Q: What does ωB97X-D3(BJ) give for gaseous NiCl2(NMe3)⁻ (doublet, anion of: dichloro(trimethylamine)nickel)?
A: The Hirshfeld spin population on the trimethylamine ligand is 0.03.